When WVGe2Si2 (P4/mmm) is calculated with PET-OMAD-S (machine-learned potential), the lowest zone-center optical phonon frequency (negative if imaginary) is 153.4 cm-1.
We ran PET-OMat-S+D3(BJ) (machine-learned potential) on PtSnS4 (C2/m) and found that its lowest zone-center optical phonon frequency (negative if imaginary) is 96.36 cm-1.
When Bi3SbSe3Te3 (Pm) is calculated with PET-OMAD-S+D3(BJ) (machine-learned potential), the lowest zone-center optical phonon frequency (negative if imaginary) is 40.71 cm-1.
When CoMnB2 (Pmn21) is calculated with SevenNet-0 (machine-learned potential), the lowest zone-center optical phonon frequency (negative if imaginary) is 152.4 cm-1.
When AlGa2As2Sb (Pmn21) is calculated with DFT-PBEsol, the lowest zone-center optical phonon frequency (negative if imaginary) is 44.50 cm-1.
We ran DFT-PBEsol on MgCd3S2Te2 (R3m) and found that its lowest zone-center optical phonon frequency (negative if imaginary) is 22.47 cm-1.
When TaYC2 (R-3m) is calculated with DFT (LDA), the lowest zone-center optical phonon frequency (negative if imaginary) is 148.1 cm-1.
We ran MACE-MPA-0 (machine-learned potential) on InBP2 (P3m1) and found that its lowest zone-center optical phonon frequency (negative if imaginary) is 87.06 cm-1.
When WTaGe2Si2 (C2/m) is calculated with PET-OMAD-S (machine-learned potential), the lowest zone-center optical phonon frequency (negative if imaginary) is 133.1 cm-1.
When Ru2NbTi (P4/mmm) is calculated with DFT-PBEsol, the lowest zone-center optical phonon frequency (negative if imaginary) is 143.5 cm-1.
When CuNiCo (I4mm) is calculated with EAM (force field), the lowest zone-center optical phonon frequency (negative if imaginary) is 165.9 cm-1.
When InAgAu3 (P3m1) is calculated with PET-OMAD-S (machine-learned potential), the lowest zone-center optical phonon frequency (negative if imaginary) is 57.59 cm-1.
When BiSbSeTe2 (C2/m) is calculated with MACE-MPA-0+D3(BJ) (machine-learned potential), the lowest zone-center optical phonon frequency (negative if imaginary) is 42.38 cm-1.
We ran SevenNet-0 (machine-learned potential) on Ni3Pd (Pmmm) and found that its lowest zone-center optical phonon frequency (negative if imaginary) is 100.3 cm-1.
We ran SevenNet-l3i5 (machine-learned potential) on AlGaInP3 (Imm2) and found that its lowest zone-center optical phonon frequency (negative if imaginary) is 81.60 cm-1.
When Hf3TiN2 (Amm2) is calculated with DFT-PBEsol, the lowest zone-center optical phonon frequency (negative if imaginary) is 37.85 cm-1.
We ran SevenNet-l3i5 (machine-learned potential) on Fe3Mn (Cmmm) and found that its lowest zone-center optical phonon frequency (negative if imaginary) is 30.20 cm-1.
We ran PET-MAD-S 1.6 (machine-learned potential) on Cd2PI (P3m1) and found that its lowest zone-center optical phonon frequency (negative if imaginary) is 33.28 cm-1.
We ran DFT-PBEsol on InCu2ScO4 (C2/m) and found that its lowest zone-center optical phonon frequency (negative if imaginary) is 60.53 cm-1.
When HfTaTe4 (P2/m) is calculated with rev-vdW-DF2, the lowest zone-center optical phonon frequency (negative if imaginary) is 69.78 cm-1.
We ran SevenNet-0 (machine-learned potential) on SnSi3CGe3 (Cm) and found that its lowest zone-center optical phonon frequency (negative if imaginary) is 76.53 cm-1.
We ran SevenNet-l3i5 (machine-learned potential) on AlScLa2O6 (R-3) and found that its lowest zone-center optical phonon frequency (negative if imaginary) is 46.38 cm-1.
When CoMnSb4 (P2/m) is calculated with MACE-MPA-0 (machine-learned potential), the lowest zone-center optical phonon frequency (negative if imaginary) is 91.64 cm-1.
When LaNaOSe (R3m) is calculated with DFT-PBE, the lowest zone-center optical phonon frequency (negative if imaginary) is 94.63 cm-1.
When Mo2WTa3 (Amm2) is calculated with EAM (force field), the lowest zone-center optical phonon frequency (negative if imaginary) is 81.03 cm-1.
We ran MACE-MPA-0 (machine-learned potential) on PdNiGe2 (Pmn21) and found that its lowest zone-center optical phonon frequency (negative if imaginary) is 78.08 cm-1.
When CuCoTi2 (P21/m) is calculated with DFT (LDA), the lowest zone-center optical phonon frequency (negative if imaginary) is 105.9 cm-1.
When InGaAlAs3 (Imm2) is calculated with DFT-PBE, the lowest zone-center optical phonon frequency (negative if imaginary) is 57.43 cm-1.
We ran PET-MAD-S 1.6 (machine-learned potential) on Nb2BP (P63/mmc) and found that its lowest zone-center optical phonon frequency (negative if imaginary) is 118.8 cm-1.
When AlMnCrSb (P21) is calculated with PET-OMat-S (machine-learned potential), the lowest zone-center optical phonon frequency (negative if imaginary) is 97.47 cm-1.
When Pb6S5Se (P-3m1) is calculated with MACE-MPA-0 (machine-learned potential), the lowest zone-center optical phonon frequency (negative if imaginary) is 15.68 cm-1.
When Li4PCl (R-3m) is calculated with MACE-MPA-0+D3(BJ) (machine-learned potential), the lowest zone-center optical phonon frequency (negative if imaginary) is 85.65 cm-1.